Task: estimate the G0W0@ωB97X-D3(BJ)//ωB97X-D3(BJ) result for gaseous nPrNH2 (name: propylamine) (remark: not checked against measurements).
Answer: EB of occupied level 11 (numbered from the HOMO, degenerate levels grouped) 21.8 eV, EB of occupied level 12 (numbered from the HOMO, degenerate levels grouped) 24.7 eV and EB of occupied level 13 (numbered from the HOMO, degenerate levels grouped) 27.8 eV

Task: estimate the G0W0@ωB97X-D3(BJ)//ωB97X-D3(BJ) result for gaseous SiF2ClI (name: chlorodifluoroiodosilane) (remark: not checked against measurements).
Answer: EB of occupied level 11 (numbered from the HOMO, degenerate levels grouped) 22.3 eV, EB of occupied level 12 (numbered from the HOMO, degenerate levels grouped) 26.4 eV and EB of occupied level 13 (numbered from the HOMO, degenerate levels grouped) 38.2 eV